{"formula": "Rb2MnHgCl6", "sg": "R-3", "case": "(11-20) surface, 10.9 Å film", "xc": "HSE", "remark": "not the ground state", "mean nearest-neighbor separation [Å]": 2.547, "slab thickness between the outermost nuclei [Å]": 10.86, "closest atom–atom distance [Å]": 2.316}
{"formula": "trigonal Ba3OS2", "sg": "No. 164", "case": "neutral O self-interstitial (O(i)), 24-site supercell", "xc": "GW (G₀W₀@r²SCAN)", "calculated maximum bandgap in the neighbourhood of the Fermi energy [eV]": 3.253, "calculated gap between the highest occupied and lowest unoccupied levels [eV]": 3.253}
{"formula": "SnGeSeTe", "sg": "R3m", "case": "(010) surface, 10.4 Å film", "xc": "LDA", "electron affinity χ [eV]": 4.4}
{"formula": "cubic Rb3CrH6", "sg": "No. 225", "case": "(110) face, 6.2 Å thick film", "xc": "HISS", "IP [eV]": 5.1}
{"formula": "tetragonal RbNa2TaSe4", "sg": "No. 121", "case": "(100) face, 3.8 Å thick film", "xc": "HSE", "specific surface energy [J/m²]": 0.2}
{"formula": "monoclinic Cs2NbBr2I4", "sg": "No. 12", "case": "(001) face, 13.1 Å thick film", "xc": "TM", "remark": "doubtful: it includes the strain energy of another functional's geometry", "specific surface energy [J/m²]": 0.1}
{"formula": "monoclinic V4Mo5", "sg": "No. 12", "case": "(110) face, 11.2 Å thick film", "xc": "GGA-PBEsol", "specific surface energy [J/m²]": 3.4}
{"formula": "hexagonal lithium borocarbide (LiBC)", "sg": "No. 194", "case": "(11-20) face, 4.1 Å thick film", "xc": "r²SCAN", "IP [eV]": 4.0}
{"formula": "MnFe2Ni", "sg": "R-3m", "case": "(11-20) surface, 3.6 Å film", "xc": "PET-OMat-S (machine-learned potential)", "specific surface energy [J/m²]": 2.5}
{"formula": "trigonal Sr3HfV2O9", "sg": "No. 164", "case": "neutral Sr-site vacancy (v(Sr)) (site 1 of 2), 30-site supercell", "xc": "r²SCAN", "average outward relaxation of the first-neighbor shell around the defect [Å]": 0.039, "maximum host-atom displacement [Å]": 0.155}
{"formula": "rhombohedral Mn3GeC", "sg": "No. 166", "case": "Ge-site Sb (SbGe), 1 of 7 replaced", "xc": "PET-OMat-S (machine-learned potential)", "energy of substitution [eV]": 0.6}
{"formula": "tetragonal TaMn5Al4", "sg": "No. 123", "case": "Mn-site Cu (CuMn) (site 2 of 3), 1 of 20 replaced", "xc": "r²SCAN", "remark": "doubtful: the cells may be in different spin or electronic states, so their differences needn't come from the stated change", "energy of substitution [eV]": -0.3}